{"formula": "vanadium silicide VSi2", "sg": "P6222, #180", "case": "randomly distributed Si vacancies, 5.8 per 100 lattice sites, or 9% of the Si sites, begun with parallel moments, atoms at rest, averaged over directions", "xc": "LDA + Kubo-Greenwood on PBEsol geometries", "remark": "the host has few or slow carriers, so it may be off severalfold", "ρ0↑ (↑ = spin parallel to the starting moments) [micro-ohm cm]": 330, "residual resistivity ρ_↓ of the spin channel antiparallel to the initial magnetic moments [micro-ohm cm]": 330}
{"formula": "Ni3Al intermetallic", "sg": "Pm-3m, #221", "case": "antisite mixing between the sublattices, long-range order parameter 0.90, where 1 is ordered and 0 random, begun with parallel moments, atoms at rest, averaged over directions", "xc": "LDA + Kubo-Greenwood on PBEsol geometries", "remark": "not checked against measurements; spin-orbit coupling, which is left out, would probably raise it; functionals differ widely on it; any ferromagnetism of this host is weak, and may not be real", "ρ0↑ (↑ = spin parallel to the starting moments) [micro-ohm cm]": 95, "residual resistivity ρ_↓ of the spin channel antiparallel to the initial magnetic moments [micro-ohm cm]": 130}